Computed values

When PbSnF2Br2 in P4mm is calculated with DFT-LDA, the formation energy is -1.84 eV atom⁻¹.